[r2SCAN+rVV10] ScInSi2O7 (space group C2/m): directionally averaged hole effective mass (harmonic mean) = 2.801 mₑ
[DFT-PBEsol] Zn3InGaO6 (space group R3m): directionally averaged hole effective mass (harmonic mean) = 0.929 mₑ
[DFT-PBEsol] BaB2ZrO6 (space group R-3), -2% biaxial strain parallel to (0001) (remark: doubtful): directionally averaged hole effective mass (harmonic mean) = 2.170 mₑ
[revPBE+D3(BJ)] orthorhombic SrSnO3 (space group Pnma), uniaxially strained by +2% along [010]: directionally averaged hole effective mass (harmonic mean) = 2.286 mₑ
[DFT-PBE] PtS (space group P42/m), cell parameters taken from PdS (remark: doubtful: the gap is so narrow that the bands may be inverted): directionally averaged hole effective mass (harmonic mean) = 0.712 mₑ
[DFT-PBEsol] SSi3O8 (space group C2) (remark: doubtful): directionally averaged hole effective mass (harmonic mean) = 4.445 mₑ
[LAK] moschelite (HgI), uniaxially strained by +1.5% along [100]: directionally averaged hole effective mass (harmonic mean) = 0.602 mₑ
[GFN1-xTB (tight binding)] AlB5N3P3 (space group C2) (remark: doubtful): directionally averaged hole effective mass (harmonic mean) = 0.708 mₑ
[DFT (LDA)] K5AuPSb (space group P63mc) (remark: doubtful): directionally averaged hole effective mass (harmonic mean) = 2.066 mₑ
[vdW-DF-C09] WMo3S8 (space group Cm): directionally averaged hole effective mass (harmonic mean) = 0.661 mₑ
[DFT-PBEsol] SnTe (space group P63/mmc) (remark: doubtful: the gap is so narrow that the bands may be inverted): directionally averaged hole effective mass (harmonic mean) = 0.070 mₑ [expt.: SnTe (Fm-3m): hole mass 0.07 m_e]
[rev-vdW-DF2] NaLaZr2O6 (space group I-42m): directionally averaged hole effective mass (harmonic mean) = 1.272 mₑ